DFT results

Formula & Symmetry & System & Functional & Remark & Calculated bandgap energy [eV] & expt. \\
\hline
PbHg4Se2Te3 & I-4m2 & - & HSE06 & - & 0.50 & - \\
Co₂B & I4/mcm & uniaxially strained by +1% along [110] & HSE06 & - & 0.00 & unstrained Co2B (I4/mcm): band gap = 0 eV (a metal, no gap) \\
CaBi2S4 & R-3m & - & r2SCAN+D4 & - & 1.55 & - \\
NaZn₄As₃ & R3̄m & - & HSE06 & - & 0.80 & - \\
CaCd₂AsSb & P3m1 & - & HSE06 & - & 0.45 & - \\
SiSe₂ & Ibam & [100] axis strained by +1.5%, remaining dimensions unchanged & SCAN0 & - & 3.86 & unstrained SiSe2 (phase not stated): band gap = 2.4 eV \\
RaSiCl6 & R-3 & - & HSE06 & - & 4.54 & - \\
LiF₂H & R3̄m & biaxially strained by +3% in the (112̄0) plane & GW (G0W0 from PBEsol) & - & 12.38 & - \\
MoNi₅Al₄ & P4/mmm & (001) biaxial strain, ε∥ = +1.5%, ε⊥ = 0 & r²SCAN & - & 0.00 & - \\
CsK5Sb2 & P3m1 & - & SCAN+rVV10 & - & 0.59 & - \\
FeCo3 & P-6m2 & - & PBEsol & - & 0.00 & - \\
ZnSiCl₆ & R3̄ & lattice fixed to that of CdSiCl₆ & r2SCAN-L & - & 2.29 & - \\
ordered GeSe₀.₅Te₀.₅ & - & ultrathin sheet, strained -0.75% along both in-plane axes & N12-SX & doubtful: it relaxed to a cell whose proportions differ from the given one's by over 8% & 1.12 & - \\
TaCr3S8 & R-3m & spins parallel & mBEEF & - & 0.00 & - \\
ordered Cs₀.₅Rb₀.₅LaO₂ & P6̄m2 & uniaxially strained by -2% along [11̄00] & DD-RSH-CAM & - & 5.59 & - \\
ScTiHfN & P3̄m1 & - & HSE06 & - & 0.00 & - \\
BeCuGaTe3 & Cc & - & DD-r2SCANH & - & 1.55 & - \\
FeS & P6̄m2 & pressurized to 3 GPa & HSE06 & not the ground state & 0.00 & FeS (phase not stated) at ambient pressure: band gap = 0.1 eV \\
CsCN5O2 & Cc & - & HSE03 & - & 4.19 & - \\
Ga2SiGeO6 & P31m & at 3 GPa & DSH & - & 6.26 & - \\
W₆PtRh & P4/mmm & uniaxially strained by +2% along [001] & MS0 & - & 0.00 & - \\
ordered SnS₁.₂₅Se₀.₅Te₀.₂₅ & P3m1 & - & r2SCAN+D3(BJ) & - & 0.00 & - \\
Pt₄CoNi & P4/nmm & sheared by +4.5% between the [110] and [001] axes & HSE06 & - & 0.00 & - \\
Ag₅PdSn₂ & R3m & - & HSE06 & - & 0.00 & - \\
Mg2Pt10As3P & C2 & on the lattice of Mg2Ni10As3P & HSEsol & - & 0.00 & - \\
C₆H₁₂N₂O₈ & P1̄ & pressurized to 4 GPa & HISS & - & 6.50 & - \\
LaAgO₃ & Ama2 & - & optB88-vdW & - & 1.09 & - \\
MgIrRuMnC & Pmmm & - & HSE06 & not the ground state & 0.00 & - \\
MnPd₅ & Amm2 & uniaxially strained by +1.5% along [100] & HSE06 & - & 0.00 & - \\
TcOF4 & C2/c & - & BEEF-vdW & - & 0.00 & - \\
ordered Zr₀.₅Ti₀.₅FeIrGa & P4̄m2 & - & HSE12 & - & 1.76 & - \\
Ga5N3Se3 & Pmm2 & - & HSE06 & - & 0.00 & - \\